Compound & Symmetry & System & Method & Remark & Result \\
\hline
InGaZnO4 (amorphous) & - & O atom (neighbours Ga at 1.80 Å (which has 3 O), Ga at 1.86 Å (5 O), Zn at 2.00 Å (4 O); 3.19 Å from the defect) at an O vacancy holding one H (charge 0; as H on metal; the missing O was bonded to 2 Ga and 1 Zn; nearest metals Ga at 1.7 Å, Ga at 1.8 Å, Zn at 2.0 Å, Zn at 3.8 Å and In at 3.8 Å) & LAK on r2SCAN geometries & not checked against measurements; a learned potential made the glass; it may ionize in a larger cell; this form is never the stable one in HSE06 & one-third of the trace of the ¹⁷O hyperfine tensor -62.6 MHz; smallest-magnitude principal component of the oxygen-17 hyperfine interaction -48.1 MHz; ¹⁷O hyperfine coupling Ayy (intermediate-magnitude principal value) -48.5 MHz; ¹⁷O hyperfine coupling Azz (largest-magnitude principal value) -91.3 MHz \\
gaseous GaMe2(NiPr2) & - & name: (diisopropylamido)dimethylgallium & binary-encounter-Bethe (BEB) theory on G0W0 levels//ωB97X-D3(BJ) & this method missed its lab check & peak electron-impact total ionization cross section (TICS) 30.1 Å² \\
o-hafnium dioxide & #29 & H-on-O substitution (H(O)), on the 4a site with 4 Hf + 3 O neighbours at a mean 2.33 Å & DFT (r2SCAN) & this charge state isn't settled & Bader charge of the H atom in charge state -4 -0.63 e; Bader charge of the H atom in charge state -5 -0.62 e \\
reaction MoH2(cyclo[CCHCHCHCH])(Cp)* → MoH2(Cp)* + cyclo[CCHCHCHCH]* on Mo/Si-terminated tetragonal MoSi2(110) & - & - & rev-vdW-DF2 & this method missed its lab check; an adsorbate's ring lies on the surface, and has nearly left its metal & energy barrier for the surface reaction from the adsorbed initial state 1.71 eV \\
a shorted capacitor of wurtzite Al0.67Sc0.33N (0001) between Ti-ended TiN(111) electrodes & - & 8 cation planes thick, ordered alloy with zigzag chains of the rarer cation, rock-salt TiN strained to fit the film, abrupt single-domain model, with Sc in place of all the outermost cations at its top interface, polarized away from the top interface & TASK on r2SCAN+rVV10 geometries & not checked against measurements; the electrode is strained by up to 5.6%; carriers spilled into the film in r2SCAN+rVV10, so barriers and fields reflect a pinned band edge, not the interface & out-of-plane electric field in the film (negative when opposite to the polarization) 16.1 MV/cm \\
rearranged form of amorphous Si3N4 with F and NH & - & one impact of a neutral 5 eV H atom, incident along the normal, on a line that passes 1.77 Å from H 0.7 Å above the top and 1.30 Å from N at the top, slab at 0 K & r2SCAN molecular dynamics & one trajectory, not a mean; a learned potential made the glass & largest depth attained by H along the inward normal from the uppermost host atom (negative above it) 0.45 Å; smallest projectile–F internuclear distance during the collision 1.36 Å; smallest projectile–H internuclear distance during the collision 1.39 Å; smallest projectile–N internuclear distance during the collision 1.41 Å; smallest projectile–Si internuclear distance during the collision 1.27 Å; maximum recoil energy Er,max of Si slab atoms 0.10 eV \\
cubic indium sesquioxide & - & Tc-on-In substitution (Tc(In)), on the In site with 6 O neighbours at a mean 2.19 Å, net spin 2 μB at charge +2 and 3 μB at charge +1, in a metastable form at charge +1 & hybrid DFT (HSE06) & the host also self-traps holes; such barriers missed their lab check, and real ones can be far lower & classical barrier for hole capture at charge state +1 (configuration-coordinate diagram) 0.09 eV; hole capture barrier from Marcus theory (initial charge state +1) 0.05 eV \\
non-crystalline In–Ga–Zn oxide with [In]:[Ga]:[Zn] = 1:2:1 & - & O atom (bonded to 1 In, 2 Ga and 1 Zn at 1.94 to 2.10 Å) (the lower in coupling of 2 such), defect-free, quenched sample 8 & DFT (r2SCAN) & such values missed their lab check; a learned potential made the glass & electric quadrupole coupling constant C_Q of the O-17 nucleus -2.48 MHz; η (EFG) 0.19 \\
flat-held layered hexagonal AlN containing P substituents on 8.33% of anion sites & - & stress-free, Al48P4N44 cell & r2SCAN+rVV10 & not checked against measurements & ΔE relative to wurtzite 357.1 meV per formula unit \\
a 6-atom Mg cluster on bare C54-TiSi2(001) & - & lowest form found, unreacted with the surface & RPBE & the same calculation in r2SCAN+rVV10 missed its lab check; a larger cell may hold a lower, longer shape; rests on an intact structure that is metastable against reacting with the surface; the thin slab distorts; the surface is metastable, as it has a lower form & cluster binding energy per atom vs. separated adatoms on the surface (positive = bound) 0.48 eV; E_(N−1) + E1 − EN (adsorbed clusters and isolated adatom) 0.56 eV; formation energy per metal atom (reference: bulk metal) 0.15 eV; mean adsorption energy per atom relative to free atoms (positive = exothermic) 1.18 eV; energy cost of dividing into two surface-bound clusters with 4 and 2 atoms 0.68 eV; energy cost of dividing into two surface-bound clusters with 3 and 3 atoms 0.48 eV \\
gas-phase dissociative ionization e⁻ + MnCp(CO)2(PH3) → Mn(CO)2(PH3) + Cp⁺ + 2 e⁻ & - & - & r2SCAN-D4//ωB97X-D3(BJ) & not checked against measurements; the double hybrid and the other functionals disagree & thermochemical onset at 0 K 12.89 eV \\
NiSi2(001)/Pca2_1-ZrO2(001)/NiSi2(001) junction in short circuit with Ni termination of both electrodes & - & 8 cation planes thick, fluorite-type NiSi2 strained to fit the film, abrupt single-domain model, polarization counted from cubic fluorite & self-consistent HSE06 on r2SCAN+rVV10 geometries & not checked against measurements; the electrode is strained by up to 5.8%; sensitive to the k-mesh; a hybrid is unreliable in the metal & out-of-plane electric field in the film (negative when opposite to the polarization) 2.0 MV/cm \\